First-principles data

| formula | symmetry | functional | lattice constant a [Å] | c-axis length [Å] | volumetric mass density [g/cm³] | mean NN distance [Å] |
|---|---|---|---|---|---|---|
| AgCuI2 | P3m1 | DFT (PBEsol) | 4.321 | 7.312 | 5.973 | 2.629 |
| SnTiN2 | R-3m | DFT (PBEsol) | 3.089 | 17.50 | 6.705 | 2.209 |